Task: estimate the r²SCAN result for LaPb2 (I41/amd).
Answer: energy of formation -0.49 eV/atom
Experimentally, LaPb2 (phase not stated) has a formation enthalpy of -180.8 kJ/mol (direct isoperibol calorimetry).

Task: estimate the HSE result for RhIr3 (Cmmm).
Answer: calculated band gap 0.00 eV

Task: estimate the GGA-PBEsol result for TaNi5 (P-62m) (uniaxial [0001] strain of -3%).
Answer: energy relative to the unstrained cell 10.35 meV/atom and uniaxial stress, positive in tension -9.753 GPa

Q: What does GGA-PBEsol give for In2Al2PAs3 (P-4m2)?
A: The energy of formation is -0.31 eV/atom.

Task: estimate the GGA-PBEsol result for MgCd2Te3 (P-3m1).
Answer: density of states within about 0.2 eV of the Fermi level 0.365 states/eV per atom

Task: estimate the WC result for Nb5Ru (P4/mmm) (uniaxial [100] strain of -0.8%).
Answer: density of states within about 0.2 eV of the Fermi level 0.800 states/eV per atom

Q: What does DFT-LDA give for SeTe2 (P1) ((001) biaxial strain, ε∥ = +1%, ε⊥ = 0) (remark: doubtful: the gap is so narrow that the bands may be crossed or inverted)?
A: The calculated smallest direct gap is 0.071 eV.

Q: What does vdW-DF-cx give for hcp iron (under +2.25% shear between [0001] and [1-100])?
A: The density of states within about 0.2 eV of the Fermi level is 1.224 states/eV per atom, the mean Fermi velocity is 3.686 10⁵ m/s, the energy relative to the unstrained cell is 2.812 meV/atom and the shear stress is 4.036 GPa.

Task: estimate the PET-OMat-S (machine-learned potential) result for half-Heusler HfPtPb.
Answer: energy of formation -0.65 eV/atom

Q: What does HSE give for ZrNiZnAl (P-3m1)?
A: The lowest optical phonon at the zone centre (negative if imaginary) is 116.2 cm⁻¹.

Q: What does HSE give for Ti3Ru (Cmcm)?
A: The bulk modulus is 161 GPa.

Q: What does HSE06+BSE give for CaWO4 (I41/a)?
A: The binding energy of the lowest direct exciton is 1.419 eV, the energy of the lowest bright exciton is 4.477 eV and the refractive index at 589 nm with excitons is 2.058.
Measurements on it find a refractive index of 1.92 (scheelite, at 589 nm, mean index).

Q: What does HSE give for W2B (I4/mcm) (+1.5% biaxial strain in the (110) plane)?
A: The density of states within about 0.2 eV of the Fermi level is 0.432 states/eV per atom.

Q: What does GGA-PBEsol give for thallium hexafluoroantimonate (TlSbF6) (R-3m) (under +4.5% shear between [1-100] and [11-20])?
A: The energy relative to the unstrained cell is 0.660 meV/atom and the shear stress is 0.285 GPa.

Task: estimate the r²SCAN result for V3Ru (Pm-3n).
Answer: energy of formation -0.30 eV/atom

Q: What does r²SCAN give for Zr4GaGeC2 (P-6m2)?
A: The energy of formation is -0.90 eV/atom.